{"formula": "WV2MoO10", "sg": "#81", "case": "-1% [100] uniaxial strain", "xc": "r²SCAN", "net moment [μB/atom]": 0.14}